Simulation summary

W3NbS7Se (P3m1), ε_biax = +1.5% in the (0001) plane by GFN1-xTB (tight binding) → theoretical electronic band gap 0.00 eV
YGaO3 (Imma) by LAK (remark: doubtful: it includes the strain energy of another functional's geometry) → E_f -3.01 eV/atom
C6H5BrN2 (P-1) by rVV10 (remark: doubtful) → directional harmonic mean hole mass ⟨1/mh*⟩⁻¹ 3.502 m_e
Zn2Si2Bi3Sb (C2) by DFT-PBEsol → E_f 0.20 eV/atom
Al9NiRu2Nb4 (P4mm) by optB86b-vdW → theoretical electronic band gap 0.00 eV
SbNO2F6 (Cmmm), under 2 GPa pressure by DD-r2SCANH → theoretical lowest direct bandgap 9.874 eV, median of the optical transition energies 18.55 eV
Mo2W2S7Te (P3m1) by PBEsol+DMFT → largest persistent d-electron local moment in the paramagnet 0.066 μ_B, largest instantaneous d-shell magnetic moment 1.749 μ_B
Ga5RhU (P4/mmm), +2.4% [100] uniaxial strain, lateral dimensions fixed by DFT-PBEsol → lowest zone-center optical phonon frequency (negative if imaginary) 96.11 cm⁻¹
CH3SiNO (Pnma) by rVV10 → theoretical electronic band gap 5.48 eV
CoTiSi (Pnma), -2.4% biaxial (001) strain at constant perpendicular cell length by DFT-r2SCAN → mean NN distance 2.339 angstrom, shortest bond length from Co to its first coordination sphere 2.233 angstrom, largest Co–ligand distance in the first coordination shell 2.305 angstrom
PtTa (Pmma) by r2SCAN+rVV10 → E_f -0.67 eV/atom
Hg3BeS4 (P-43m), ε_biax = +2.4% in the (001) plane by DFT-r2SCAN → atomic volume 22.9 A^3/atom